Cd2SSe (R3m, No. 160), ordering with R3m symmetry, 12% of pairs unlike | PBEsol (remark: doubtful: it includes the strain energy of another functional's geometry) | energy relative to the R3m ordering with 25% unlike pairs -0.131 meV per atom